DFT results

Task: estimate the BEEF-vdW result for In5GaAs3Bi3 (P3m1).
Answer: theoretical band gap 0.00 eV

Q: What does HISS give for HfTa$_2$Nb$_3$C$_6$ (P4/mmm)?
A: The theoretical band gap is 0.00 eV.